Simulation summary

At the r2SCAN+rVV10 level, a sheet of As4S3Se3 (Cm) (3 layers) (remark: doubtful) shows an ionization potential of 5.01 eV. According to RPBE+U, an isolated sheet of Cr2ICl2Br3 has an electron affinity of 4.83 eV.